Simulation summary

Crystal & Symmetry & System & Theory & Remark & Result \\
\hline
Sr$_{4}$Bi$_{3}$ & I-43d & (310) face, top layer a half layer of Sr, then SrBi$_{2}$ & r2SCAN+rVV10 & - & electron work function 3.8 eV \\
InGaZnO4 & P2/m & Si on Ga's site next to a vacancy of Zn, an ordered alloy & HSE06 & the host may rearrange around v_Zn(0) & complex binding energy for neutral pair from neutral constituents (> 0 is attractive) 2.48 eV \\